Simulation summary

Crystal	Space group	Case	Functional	Remark	Result
CdHg3In4La4Mg4	P-43m	-	HSE06	without LO-TO splitting	highest phonon wavenumber at q = 0 (without LO–TO splitting) 175 1/cm
CaCoIn	Pnma	0.5 GPa	r2SCAN	-	volume per atom 20.5 Å³/atom
Al3GaMn4	Pmmm	non-spin-polarized	r2SCAN	-	volume per atom 12.0 Å³/atom
delafossite AgGaO2	R-3m	(0001) plane strained biaxially by +0.75%	HSE06	-	out-of-plane strain normal to (0001) -0.253 %
Co2Nb5TaW4	I4mm	-	PBEsol	-	volume per atom 15.7 Å³/atom
Nb2Si2Ta	P4/mbm	(110) plane strained biaxially by +1.6%	r2SCAN	-	a-axis lattice constant 6.727 Å; c lattice constant 3.559 Å; mass density 8.725 g cm⁻³; mean nearest-neighbor separation 2.542 Å; shortest bond length from Si to its first coordination sphere 2.407 Å; maximum first-shell Si–neighbour separation r_max 2.716 Å
CoIrSi4	R-3m	-	MACE-MPA-0 (machine-learned potential)	-	volume per atom 14.3 Å³/atom
BC2Re2Sc2	P1	-	vdW-DF-cx	doubtful: it includes the strain energy of another functional's geometry	enthalpy of formation -0.46 eV per atom
Mg6O8Sn	Fm-3m	(001) plane strained biaxially by +0.75%	r2SCAN	doubtful	reciprocal of the direction-averaged inverse hole effective mass 1.577 m_0
Ir6NbTa	P-6m2	-	PET-OMAD-S (machine-learned potential)	-	G_VRH 173.2 GPa; E_VRH 442.0 GPa; elastic stiffness c11 571.4 GPa; elastic stiffness c12 222.2 GPa; elastic stiffness c13 181.3 GPa; elastic stiffness c33 641.8 GPa
Ag2Ga2ScSr	P-3m1	uniaxial [0001] strain of +1.5%	r2SCAN	-	a-axis lattice constant 4.536 Å; c lattice constant 7.548 Å; mass density 6.022 g cm⁻³; mean nearest-neighbor separation 2.828 Å; shortest bond length from Sr to its first coordination sphere 3.514 Å; maximum first-shell Sr–neighbour separation r_max 3.774 Å
CrN3TiV	P3m1	-	PBEsol	not the ground state	volume per atom 8.7 Å³/atom